Simulation summary

crystal, case, functional, remark, result
clean Ta(110), "surface Ta atom (bonded to H and 10 Ta; level with the adsorbate-free surface's top heavy atom; one of 2 alike) beside the adsorbed product of the step SiHMe3 → SiMe3* + H*, coverage 0.81 per nm²", PBEsol ΔSCF on r2SCAN+rVV10 geometries, "its lab check passed, but had no case like this; the product may have lower forms", "binding energy of the Ta 4f7/2 photoemission line (zero at the Fermi level, calibrated using one measured line) 21.92 eV; XPS chemical shift of Ta 4f7/2 from the substrate component 0.35 eV"
"bare cubic TaN(100), distorted", "surface Ta atom (bonded to H and 5 N; 0.6 Å below the adsorbate-free surface's top heavy atom) beside intact adsorbed SiH(NMe2)3, coverage 0.65 per nm²", RPBE ΔSCF on r2SCAN+rVV10 geometries, "its lab check passed, but had no case like this; the thin slab distorts; the surface is metastable, as it has a lower form; the slab is probably too thin, so it may be 0.4 eV off; its calibration, in a metal, may not carry over", "binding energy of the Ta 4f7/2 photoemission line (zero at the Fermi level, calibrated using one measured line) 23.71 eV"